Formula & Space group & Case & expt. & Method & Remark & Surface formation energy [J/m²] \\
\hline
4H-silver(0001) surface & - & 7.0 Å thick film & Ag (Fm-3m): mean surface energy 1.14 J/m² (crystal-vapor) & SCC-DFTB (tight binding) & - & 1.10 \\
MoNiSi (molybdenum nickel silicide) & #216 & (110) facet, 9.9 Å thick film & - & MACE-MPA-0 (machine-learned potential) & - & 1.84 \\
CsCdBr3 & P63/mmc & (10-10) surface, 6.6 Å film & - & LDA & doubtful: it includes the strain energy of another functional's geometry & 0.13 \\
lithium niobate(001) surface & #15 & 19.6 Å thick film & - & PBEsol & - & 2.28 \\
TiWO4 & I-4m2 & (100) surface, 7.8 Å film & - & r2SCAN+SOC & doubtful: it includes the strain energy of another functional's geometry & 0.99 \\
ZnSiCS & R3m & (11-20) surface, 6.6 Å film & - & PET-OMat-S (machine-learned potential) & - & 0.76 \\
B2 PtAl(110) surface & #221 & 6.5 Å thick film & - & EAM (force field) & - & 1.49 \\
W$_2$MoSi$_6$ (tungsten molybdenum silicide) & #69 & (100) facet, 4.6 Å thick film & - & r²SCAN & doubtful: it includes the strain energy of another functional's geometry & 2.36 \\
TiIrO4 & Cmmm & (010) surface, 9.7 Å film & - & SevenNet-l3i5 (machine-learned potential) & - & 0.76 \\
InScSe$_3$ (indium scandium selenide) & #194 & (11-20) facet, 4.3 Å thick film & - & PBEsol & - & 0.27 \\
rh-indium oxide(0001) surface & - & 4.8 Å thick film & - & LDA & - & 1.44 \\
wurtzite indium nitride(10-10) surface & #186 & 9.3 Å thick film & - & MACE-MPA-0 (machine-learned potential) & - & 1.25 \\